Computed values

- As₂CdSn (P4̄m2, no. 115): LDA elastic Debye temperature 225.7 K [experiment: As2CdSn (chalcopyrite, I-42d): Debye temperature = 234 K (calorimetric, 0 K value, low-temperature specific heat)]